DFT results

HSE06 run on PtSnSe, thin (100)-oriented layer, ~9 Å thick, outermost Sn replaced by Si finished: calculated band gap = 0.57 eV
r²SCAN run on Sr₂Au₃Al₆(101̄0) slab in No. 189, 6.9 Å thick film finished: surface energy = 1.03 J/m²
PET-OMat-S (machine-learned potential) run on GeBiTe3 in P-1, Ga substituting for Ge, 1 in 6 finished: substitution energy = -0.32 eV
LDA run on MgZn₂Te₃(1 0 0) slab in No. 119, 10.9 Å thick film finished: electron affinity = 3.85 eV
HISS+SOC run on Hg₂SeTe(1 0 0) slab in No. 115, 15.7 Å thick film finished: calculated band gap = 0.71 eV
HSE06 run on MoRh2 in Cmcm, neutral Rh vacancy (next to 6 Mo and 6 Rh), 36-atom cell finished: density of states within about 0.4 eV of the Fermi level = 0.577 states/eV per atom
PBEsol run on AgHg₂AlTe₄ in No. 121, platinum replacing silver (PtAg), 1/4 substitution (remark: doubtful) finished: substitution energy = 0.86 eV
SevenNet-l3i5 (machine-learned potential) run on DyCo₂Si₂(1 0 0) slab in No. 139, 7.7 Å thick film finished: surface energy = 1.77 J/m²